Calculated properties

- interstitial F at an asymmetric Σ75 (3 -4 0)/(2 -11 10) GB in fcc Cu, 52.2°, site ranked 21 of 62 from the most stable by a learned potential, 1.04 solute atoms per nm²: r2SCAN meta-GGA (remark: not checked against measurements; the solute changed the boundary's structure; may depend on the cell's size) segregation energy from its most stable site in bulk Cu (negative if bound) -0.69 eV
- fcc Cu(111)/rocksalt TaC(001)/fcc Cu(111) heterostructure with a TaC thickness of 4 atomic planes, listed from the bottom up, matched at 9:5:9 surface cells, strained by up to 1.3%, each crystal's close-packed rows turned from the last one's by 16° then 16°, the two leads aligned: r2SCAN meta-GGA (remark: an idealized interface) interlayer spacing (between the TaC and the upper Cu) 2.35 Å, shortest C-Cu distance (between the TaC and the upper Cu) 2.06 Å, shortest Ta-Cu distance (between the TaC and the upper Cu) 2.65 Å
- Σ5 (790)/(11 -3 0)[001] asymmetric tilt grain boundary in bcc Ta: r2SCAN + Landauer transport (remark: this method missed its lab check) specific resistance 0.792 fΩ m², mean electron reflection probability (incident from the (790) grain) 57.5 %, mean electron reflection probability (incident from the (11 -3 0) grain) 58.6 %, Landauer conductance per area 0.7325 ×10¹⁵ S/m²
- bare monoclinic ZrO2(-111), surface Zr atom (bonded to 6 O, and to F of the adsorbate; 1.4 Å below the adsorbate-free surface's top heavy atom) beside intact adsorbed hexafluoroacetylacetone (enol), coverage 0.75 per nm²: PBEsol ΔSCF on r2SCAN+rVV10 geometries (remark: its lab check passed, but had no case like this; its calibration, in a metal, may not carry over; at best metastable, as a reacted form is lower; less sure for a transition metal in a compound) core-level Zr 3d5/2 binding energy (from the vacuum level of the adsorbate-free surface, calibrated to one measured line) 186.58 eV
- Rh (#225), pair made of a substitutional Cr impurity and a vacancy, in the lowest form on its migration path: r2SCAN meta-GGA (remark: the same calculation in PBEsol missed its lab check) relaxation volume -5.3 Å³
- one sulfur atom per cell adsorbed on CsCl-type RhAl(110), 100 Å² surface cell: PBEsol + Boltzmann transport (remark: the same calculation in r2SCAN missed its lab check on pure metals; a wider cell would probably scatter more) diffuseness 1 - p of electron scattering (share of drift momentum lost, 0 if specular) 0.311, added resistivity times thickness per surface of a thick film (averaged over current directions) 8.61 μΩ cm nm, added resistivity times thickness per surface of a thick film (current along [001]) 9.67 μΩ cm nm, added resistivity times thickness per surface of a thick film (current along [1-10]) 7.52 μΩ cm nm, diffuse-scattering cross-section per defect 21.0 Å², rise in resistivity times thickness over the clean surface's, scaled to one defect per nm² 5.81 μΩ cm nm
- freestanding HfO2 membrane with (101) faces and 6 cation layers, derived from the tetragonal P42/nmc polymorph, indexed on a 3.6 × 3.6 × 5.2 Å cell, 1×2 cell, bare, doped with 1 Si for Hf per 89 Å² cell, dopants in the outermost cation layer: one-shot HSE06 on r2SCAN+rVV10 orbitals and geometries (remark: not checked against measurements; the doped film is only metastable) solution energy (taking up α-cristobalite and giving off monoclinic HfO2) 0.444 eV per Si
- gas-phase reaction MoOF4 + SiH(NH2)3 → MoH(O)F3 + SiF(NH2)3, second reactant: a molecular model of a hydride on nitride; surface modeled: silicon nitride: transition-state theory with Eckart tunneling on CCSD(T)//ωB97X-D3(BJ) (remark: not checked against measurements; another of the model's groups binds in the highest saddle, which may lie too low; its basis overbinds saddles with such heavy atoms, so the barrier is probably too low) log10 of the rate constant in cm³ molecule⁻¹ s⁻¹ (100 °C, high-pressure limit) -18.8, log10 of the rate constant in cm³ molecule⁻¹ s⁻¹ (200 °C, high-pressure limit) -18.3, log10 of the rate constant in cm³ molecule⁻¹ s⁻¹ (300 °C, high-pressure limit) -18.0, log10 of the rate constant in cm³ molecule⁻¹ s⁻¹ (400 °C, high-pressure limit) -17.7
- one N atom filling a monovacancy 0.7 Å beneath the Ru(10-10) surface, N relaxes off the site: BEEF-vdW on rescaled rev-vdW-DF2 geometries (remark: the same calculation in rev-vdW-DF2 missed its lab check on pure metals; metastable, as the impurity lies lower away from the site) substitution energy (N taken from gaseous NH3 minus 3/2 H2, Ru returned to solid Ru) 1.82 eV, segregation energy (from the like site 4.6 Å deep, negative if this site is favored) -2.30 eV
- gas-phase reaction WOF → WF + O: r2SCAN-D4//PBE0-D3(BJ) (remark: not checked against measurements) reaction enthalpy at 298 K 750.1 kJ/mol
- molybdenum ad-atom on a free-standing single sheet of hexagonal BN: dielectric-dependent range-separated hybrid r2SCAN (remark: the electrons may not be bound; the conduction band edge is a weakly bound state; such values missed their lab check) transition level below conduction band (0/-1) 0.65 eV
- Pd2Ta (#71), (111) top surface, current in that plane and perpendicular to [1-10], single crystal with fully diffuse surfaces: r2SCAN + a Boltzmann size-effect model (remark: not checked against measurements; its bulk resistivity comes from a calculation that missed its lab check) square-wire resistivity at 295 K (5 nm wide) 75.2 μΩ cm, square-wire resistivity at 295 K (10 nm wide) 52.5 μΩ cm, square-wire resistivity at 295 K (20 nm wide) 40.6 μΩ cm
- the gas-phase ion-pair formation e⁻ + Pd(O2CH) → Pd⁺ + O2CH⁻ + e⁻: r2SCAN-D4//ωB97X-D3(BJ) (remark: not checked against measurements) thermochemical threshold energy at 0 K 8.25 eV
- cubic BP, B-site Si, charge +1, no free-carrier scattering, 1e20 defects/cm³: r2SCAN + T-matrix and Boltzmann transport (remark: this method missed its lab check on dopants that give free carriers) lattice thermal conductivity at 200 K 503 W/(m K), lattice thermal conductivity at 400 K 211 W/(m K), lattice thermal conductivity at 600 K 140 W/(m K)
- aqueous conversion of [Co(S2O3)(H2O)5] (octahedral, quartet, ligand bound by 1 S) to [Co(S2O3)(H2O)4] (octahedral, quartet, ligand bound by 1 S and 1 sulfuryl O), balanced by liquid water; ligand, in any protonation state: thiosulfate: PBE0-D3(BJ)/SMD//B3LYP-D4 with no outer waters (remark: not checked against measurements) standard Gibbs energy change at 25 °C 3.8 kJ/mol
- GaInO4Zn (#160), Ga-site La, ordered model, neutral: HSE06 hybrid DFT (remark: its small supercell probably lowers the symmetry) on-site force constant of La (softest direction) 18.2 eV/Å², on-site force constant of La (intermediate direction) 19.2 eV/Å², on-site force constant of La (stiffest direction) 19.2 eV/Å²